1. tetragonal TiVZn4 intermetallic (space group No. 123): DFT-HSE06 N(E) within ~0.2 eV of E_F 0.403 states/eV per atom
2. cubic manganese iron germanide MnFe2Ge (110) surface (space group No. 216), 4.0-Å-thick slab: DFT-PBEsol surface energy σ 2.06 J m-2
3. hexagonal magnesium lutetium scandium boride MgLuScB6 (space group No. 187): DFT-PBEsol ΔH_f -0.59 eV atom⁻¹
4. tetragonal Pb5S4Se (110) surface (space group No. 87), 13.3-Å-thick slab: DFT-PBEsol ionisation energy 4.55 eV
5. monoclinic In3Ga5Se6S2 (space group No. 6), neutral vacancy on the sulfur sublattice (next to 3 Ga), pure-element reservoirs, 32-atom supercell: DFT-r2SCAN (remark: doubtful: it includes the strain energy of another functional's geometry) ΔE_f 3.09 eV
6. tetragonal barium silver bismuth arsenide BaAg2BiAs (100) surface (space group No. 129), 4.7-Å-thick slab: DFT-r2SCAN work function Φ 3.38 eV
7. tetragonal Ni5PdFe2 intermetallic (space group No. 139): PET-OMat-S (machine-learned potential) ΔH_f -0.06 eV atom⁻¹
8. monoclinic LaBiO2Se (space group No. 11): LAK (remark: doubtful) harmonic mean of the directional hole effective masses 1.052 m0